First-principles data

* hafnium-doped wurtzite Al₀.₇₅Sc₀.₂₅N (6.25% of the cation sites) with 2.08% compensating cation vacancies, (0001) growth plane, -2% biaxial strain, disorder represented by a single quasi-random Al₃₂Sc₁₂Hf₃N₄₈ supercell: DFT-LDA (remark: the same calculation in r2SCAN+rVV10 missed its lab check) electromechanical coupling coefficient k_t² 18.1 %
* (Mg, Ta)-codoped w-AlN with Mg on 16.7% and Ta on 8.33% of cation sites, zero stress, one Al₃₆Mg₈Ta₄N₄₈ special quasirandom structure (SQS): DFT-LDA (remark: the same calculation in r2SCAN+rVV10 missed its lab check) electromechanical coupling coefficient k_t² 13.3 %
* wurtzite Al₀.₆₇Sc₀.₃₃N co-doped with Mg on 2.08% of cation sites and O on 2.08% of anion sites, zero stress, one Al₃₁Sc₁₆MgN₄₇O special quasirandom structure (SQS): hybrid DFT (HSE06) (remark: the same calculation in r2SCAN+rVV10 missed its lab check) electromechanical coupling coefficient k_t² 23.8 %
* (Li, Nb)-codoped w-GaN with Li on 16.7% and Nb on 16.7% of cation sites, zero stress, one Ga₃₂Li₈Nb₈N₄₈ special quasirandom structure (SQS): hybrid DFT (HSE06) (remark: not checked against measurements) electromechanical coupling coefficient k_t² 2.0 %
* wurtzite Al₀.₆₇Sc₀.₃₃N doped with 16.7% Ga on the cation sites, (0001) growth plane, +1% biaxial strain, disorder represented by a single quasi-random Al₂₄Sc₁₆Ga₈N₄₈ supercell: DFT-LDA (remark: the same calculation in r2SCAN+rVV10 missed its lab check) electromechanical coupling coefficient k_t² 28.4 %
* wurtzite GaN doped with 4.17% Nd on the cation sites, zero stress, one Ga₄₆Nd₂N₄₈ special quasirandom structure (SQS): DFT-LDA (remark: not checked against measurements) electromechanical coupling coefficient k_t² 2.1 %
* wurtzite AlN with O on 6.25% of the anion sites and compensating vacancies on 2.08% of the cation sites, (0001) film at 0% biaxial strain, Al47N45O3 cell: r²SCAN+rVV10 (remark: this method missed its lab check) electromechanical coupling coefficient k_t² 6.8 %
* wurtzite AlN doped with 50% Ga on the cation sites, zero stress, one Al₂₄Ga₂₄N₄₈ special quasirandom structure (SQS): hybrid DFT (HSE06) (remark: the same calculation in r2SCAN+rVV10 missed its lab check) electromechanical coupling coefficient k_t² 3.3 %
* wurtzite GaN with compensating vacancies on 2.08% of the cation sites and compensating vacancies on 2.08% of the N sites, stress-free, Ga47N47 cell: DFT (PBEsol) (remark: not checked against measurements; the gap is narrow, which makes responses unsure) electromechanical coupling coefficient k_t² 1.4 %
* wurtzite AlN doped with 8.33% Ga on the cation sites, zero stress, one Al₄₄Ga₄N₄₈ special quasirandom structure (SQS): r²SCAN+rVV10 (remark: this method missed its lab check) electromechanical coupling coefficient k_t² 6.0 %
* wurtzite GaN with Nd on 8.33% of the cation sites, stress-free, one quasi-random Ga44Nd4N48 cell: DFT-LDA (remark: not checked against measurements) electromechanical coupling coefficient k_t² 2.9 %
* (Mg, Si)-codoped w-AlN with Mg on 8.33% and Si on 8.33% of cation sites, (0001) growth plane, 0% biaxial strain, disorder represented by a single quasi-random Al₄₀Mg₄Si₄N₄₈ supercell: DFT-LDA (remark: the same calculation in r2SCAN+rVV10 missed its lab check) electromechanical coupling coefficient k_t² 8.2 %
* wurtzite Al₀.₈₃Sc₀.₁₇N doped with 8.33% Y on the cation sites, zero stress, one Al₃₆Sc₈Y₄N₄₈ special quasirandom structure (SQS): hybrid DFT (HSE06) (remark: the same calculation in r2SCAN+rVV10 missed its lab check) electromechanical coupling coefficient k_t² 15.4 %
* (Zn, Hf)-codoped w-Al₀.₆₇Sc₀.₃₃N with Zn on 4.17% and Hf on 4.17% of cation sites, zero stress, one Al₂₈Sc₁₆Hf₂Zn₂N₄₈ special quasirandom structure (SQS): DFT-LDA (remark: the same calculation in r2SCAN+rVV10 missed its lab check) electromechanical coupling coefficient k_t² 31.5 %
* wurtzite GaN with La on 4.17% of the cation sites, stress-free, one quasi-random Ga46La2N48 cell: hybrid DFT (HSE06) (remark: not checked against measurements) electromechanical coupling coefficient k_t² 1.9 %
* wurtzite GaN doped with 4.17% B on the cation sites, (0001) growth plane, 0% biaxial strain, disorder represented by a single quasi-random Ga₄₆B₂N₄₈ supercell: r²SCAN+rVV10 (remark: not checked against measurements) electromechanical coupling coefficient k_t² 1.4 %